DFT results

compound & space group & case & functional & shortest C-Cu distance [Å] \\
\hline
cubic Cu & Fm$\bar{3}$m, #225 & interstitial C paired with V substituting for Cu, 108-site supercell, pair separation 4.06 Å, 1 common host neighbor, C coordinated by 6 Cu & r2SCAN meta-GGA & 1.89 \\